DFT results

compound	symmetry	system	method	calculated VBM–CBM gap [eV]
layered LiRhO2	-	-	N12-SX	3.58
Zr5MoRh4	P4/mmm	-	DFT-PBEsol	0.00
MgPbSnS3(11-20)	P3m1	thickness t = 5.9 Å	DFT-HSE06	0.74
Y3Cu3Al2In	Amm2	-	DFT-PBEsol	0.00
ZrNbGa	I4/mmm	-	v2-sregTM	0.00
Hf3Se(110)	Cmcm	thickness t = 10.1 Å	N12	0.00
Rb2TeBr2Cl2I2	C2/m	-	DFT-PBEsol	1.71
CoPd2Al3	P4/mmm	(101) surface, 11.1 Å film	DFT-HSE06	0.00